Computed values

Crystal  Symmetry  Theory  Result
ZrTiAu2Ge4  P4mm  r²SCAN  mean net atomic charge of Zr from Bader analysis 1.53 e; mean net atomic charge of Ti from Bader analysis 1.36 e; mean net atomic charge of Au from Bader analysis -0.50 e; mean net atomic charge of Ge from Bader analysis -0.47 e
hexagonal Ru3Sc3AsP2  P-62m  r²SCAN  mean net atomic charge of Sc from Bader analysis 1.61 e; mean net atomic charge of Ru from Bader analysis -0.55 e; mean net atomic charge of As from Bader analysis -0.48 e; mean net atomic charge of P from Bader analysis -1.35 e
CaPt5P2  Immm  r²SCAN  mean net atomic charge of Ca from Bader analysis 1.48 e; mean net atomic charge of Pt from Bader analysis -0.36 e; mean net atomic charge of P from Bader analysis 0.16 e
triclinic Na2Mg(SO4)2·16H2O  P-1  r2SCAN+rVV10  mean net atomic charge of Na from Bader analysis 0.90 e; mean net atomic charge of Mg from Bader analysis 1.78 e; mean net atomic charge of H from Bader analysis 0.63 e; mean net atomic charge of S from Bader analysis 4.07 e; mean net atomic charge of O from Bader analysis -1.33 e
orthorhombic Sn3AlLa4  Pmm2  r²SCAN  mean net atomic charge of La from Bader analysis 1.28 e; mean net atomic charge of Al from Bader analysis -0.68 e; mean net atomic charge of Sn from Bader analysis -1.48 e
orthorhombic Pd4Yb3Ge4  Immm  r²SCAN  mean net atomic charge of Yb from Bader analysis 1.47 e; mean net atomic charge of Pd from Bader analysis -0.64 e; mean net atomic charge of Ge from Bader analysis -0.46 e
monoclinic Al3Rh2Ca2  C2/m  r²SCAN  mean net atomic charge of Ca from Bader analysis 1.35 e; mean net atomic charge of Rh from Bader analysis -3.07 e; mean net atomic charge of Al from Bader analysis 1.15 e
orthorhombic Nb3Ti2B6  Cmmm  r²SCAN  mean net atomic charge of Ti from Bader analysis 1.37 e; mean net atomic charge of Nb from Bader analysis 1.12 e; mean net atomic charge of B from Bader analysis -1.02 e
CuMn5(PO4)4  P21  r2SCAN+U  mean net atomic charge of Cu from Bader analysis 1.26 e; mean net atomic charge of Mn from Bader analysis 1.60 e; mean net atomic charge of P from Bader analysis 3.87 e; mean net atomic charge of O from Bader analysis -1.55 e
triclinic FrAs2S4  P-1  r2SCAN+rVV10  mean net atomic charge of Fr from Bader analysis 0.83 e; mean net atomic charge of As from Bader analysis 0.88 e; mean net atomic charge of S from Bader analysis -0.65 e
Y2PdAg  P4/mmm  r²SCAN  mean net atomic charge of Y from Bader analysis 1.62 e; mean net atomic charge of Pd from Bader analysis -1.79 e; mean net atomic charge of Ag from Bader analysis -1.46 e
PdCr2S4  Fd-3m  r²SCAN  mean net atomic charge of Pd from Bader analysis 0.39 e; mean net atomic charge of Cr from Bader analysis 1.38 e; mean net atomic charge of S from Bader analysis -0.79 e
tetragonal Ir12RuCo3  P4/mmm  r²SCAN  mean net atomic charge of Co from Bader analysis 0.62 e; mean net atomic charge of Ru from Bader analysis 0.42 e; mean net atomic charge of Ir from Bader analysis -0.19 e
tetragonal Pt12Si5  I4/m  r²SCAN  mean net atomic charge of Pt from Bader analysis -0.63 e; mean net atomic charge of Si from Bader analysis 1.50 e
Zr3PtN  Cmcm  r²SCAN  mean net atomic charge of Zr from Bader analysis 1.49 e; mean net atomic charge of Pt from Bader analysis -2.49 e; mean net atomic charge of N from Bader analysis -1.97 e
tetragonal AlAuY2  P4/mmm  r²SCAN  mean net atomic charge of Y from Bader analysis 1.56 e; mean net atomic charge of Au from Bader analysis -1.73 e; mean net atomic charge of Al from Bader analysis -1.40 e
rhombohedral Y8AsP4S3  R-3m  r²SCAN  mean net atomic charge of Y from Bader analysis 1.82 e; mean net atomic charge of As from Bader analysis -1.89 e; mean net atomic charge of P from Bader analysis -1.99 e; mean net atomic charge of S from Bader analysis -1.57 e
monoclinic Sn2Co2La2C  C2/m  r²SCAN  mean net atomic charge of La from Bader analysis 1.53 e; mean net atomic charge of Co from Bader analysis -0.40 e; mean net atomic charge of Sn from Bader analysis -0.54 e; mean net atomic charge of C from Bader analysis -1.18 e
monoclinic MnNaI4  C2/m  r2SCAN+U+rVV10  mean net atomic charge of Na from Bader analysis 0.85 e; mean net atomic charge of Mn from Bader analysis 1.21 e; mean net atomic charge of I from Bader analysis -0.52 e
monoclinic C12H10O4PbS2  C2/c  r2SCAN+rVV10  mean net atomic charge of Pb from Bader analysis 1.24 e; mean net atomic charge of H from Bader analysis 0.09 e; mean net atomic charge of C from Bader analysis 0.26 e; mean net atomic charge of O from Bader analysis -1.22 e; mean net atomic charge of S from Bader analysis -0.17 e
Cr3AlC  Pm-3m  r²SCAN  mean net atomic charge of Cr from Bader analysis 0.53 e; mean net atomic charge of Al from Bader analysis 0.33 e; mean net atomic charge of C from Bader analysis -1.91 e
rhombohedral SnFeCo2O6  R3  r2SCAN+U  mean net atomic charge of Co from Bader analysis 1.47 e; mean net atomic charge of Fe from Bader analysis 1.95 e; mean net atomic charge of Sn from Bader analysis 2.53 e; mean net atomic charge of O from Bader analysis -1.24 e
Al2MoO4(SeO3)2  Pnma  r²SCAN  mean net atomic charge of Al from Bader analysis 2.60 e; mean net atomic charge of Mo from Bader analysis 2.74 e; mean net atomic charge of Se from Bader analysis 2.19 e; mean net atomic charge of O from Bader analysis -1.23 e
cubic PuPtRa2O6  Fm-3m  r2SCAN+U  mean net atomic charge of Ra from Bader analysis 1.62 e; mean net atomic charge of Pt from Bader analysis 1.60 e; mean net atomic charge of Pu from Bader analysis 2.38 e; mean net atomic charge of O from Bader analysis -1.20 e
Ag2CrZr2S6  P2/c  r²SCAN  mean net atomic charge of Ag from Bader analysis 0.53 e; mean net atomic charge of Cr from Bader analysis 1.37 e; mean net atomic charge of Zr from Bader analysis 2.08 e; mean net atomic charge of S from Bader analysis -1.10 e
monoclinic SrHI2  C2/m  r2SCAN+rVV10  mean net atomic charge of Sr from Bader analysis 1.55 e; mean net atomic charge of H from Bader analysis -0.02 e; mean net atomic charge of I from Bader analysis -0.77 e
orthorhombic Au4Cu3Ti  Pmma  r²SCAN  mean net atomic charge of Ti from Bader analysis 1.59 e; mean net atomic charge of Cu from Bader analysis 0.28 e; mean net atomic charge of Au from Bader analysis -0.61 e
monoclinic Cu2Ni8Co  C2/m  r²SCAN  mean net atomic charge of Co from Bader analysis 0.23 e; mean net atomic charge of Ni from Bader analysis -0.03 e; mean net atomic charge of Cu from Bader analysis 0.02 e
hexagonal TcCs2H9  P-62m  r²SCAN  mean net atomic charge of Cs from Bader analysis 0.84 e; mean net atomic charge of Tc from Bader analysis 0.99 e; mean net atomic charge of H from Bader analysis -0.30 e
tetragonal Fr2PoBr2Cl4  I4/mmm  r2SCAN+rVV10  mean net atomic charge of Fr from Bader analysis 0.88 e; mean net atomic charge of Po from Bader analysis 1.87 e; mean net atomic charge of Br from Bader analysis -0.55 e; mean net atomic charge of Cl from Bader analysis -0.63 e
C12H19Cl3O3Si2  P-1  r2SCAN+rVV10  mean net atomic charge of H from Bader analysis 0.04 e; mean net atomic charge of Si from Bader analysis 2.94 e; mean net atomic charge of C from Bader analysis -0.07 e; mean net atomic charge of O from Bader analysis -1.17 e; mean net atomic charge of Cl from Bader analysis -0.77 e
orthorhombic MgAg2F5  Pbcn  r²SCAN  mean net atomic charge of Ag from Bader analysis 1.03 e; mean net atomic charge of Mg from Bader analysis 1.79 e; mean net atomic charge of F from Bader analysis -0.77 e